Simulation summary

With rMS-RPBEl, we obtain for a (11-20)-oriented ScHfN surface [P3m1, trigonal] (thickness t = 6.4 Å) (remark: doubtful: it includes the strain energy of another functional's geometry) a surface energy of 1.81 J/m2.
Calculations on S at the Te position (S_Te) (next to 3 Cd and 1 Zn) in Cd3ZnSeTe3 [Pmm2, orthorhombic] (site fraction 1/12) with r²SCAN yield a lattice constant a of 4.443 Å, a lattice constant b of 8.881 Å, a lattice constant c of 6.321 Å, a mean distance from the doped site to its 4 nearest neighbours of 2.533 Å and a change in volume per atom of -2.095 %.
With HSE, we obtain for a neutral Ga-on-As antisite defect (Ga_As) in Ga4P2AsSb [Pm, monoclinic] (periodic cell with 32 atoms) (remark: doubtful) a net spin moment of the cell of 0.500 μB and a largest spin moment on one atom of 0.060 μB.
Calculations on a nanosheet of Cu2ZrS3 with r²SCAN yield an ionization energy of 5.45 eV.